Computed values

r²SCAN gives Mg2Al (C2/m) an absorption of a small sphere in water (400 to 700 nm) of 4.2 μm²/μm³ and an absorption of a small sphere in water (700 to 1350 nm) of 1.2 μm²/μm³.
r²SCAN gives Ba2Ni2Cu intermetallic (Immm, orthorhombic) an absorption of a small sphere in water (400 to 700 nm) of 18 μm²/μm³ and an absorption of a small sphere in water (700 to 1350 nm) of 5.7 μm²/μm³.
r²SCAN predicts that Fe3Co4Pt intermetallic (P4/mmm, tetragonal) has an absorption of a small sphere in water (400 to 700 nm) of 13 μm²/μm³ and an absorption of a small sphere in water (700 to 1350 nm) of 4.6 μm²/μm³.
r²SCAN gives FeRuRhGa intermetallic (F-43m, cubic) an absorption of a small sphere in water (400 to 700 nm) of 8.9 μm²/μm³ and an absorption of a small sphere in water (700 to 1350 nm) of 4.0 μm²/μm³.